We ran r2SCAN+rVV10 on ordered YTe0.5Se0.5 [R-3m] and found that its density is 6.07 g/cm^3, its energy relative to competing phases is 41 meV per atom, its E_coh per atom is 5.28 eV atom⁻¹ and its density of states at the Fermi level is 0.37 per eV per atom.
We ran DFT (r2SCAN) on In3GaPa12N24 [Cm] and found that its cell volume per atom is 14.4 Å3/atom.
When Ag2AuSn5P6 [P-3m1] is calculated with DFT (r2SCAN), the density is 6.48 g/cm^3, the energy relative to competing phases is 130 meV per atom, the E_coh per atom is 3.22 eV atom⁻¹ and the density of states at the Fermi level is 0.23 per eV per atom.
When LiSr(CN2)(OCN) [Cmcm] is calculated with DFT (r2SCAN), the magnetic moment per atom is 0.00 μ_B/atom.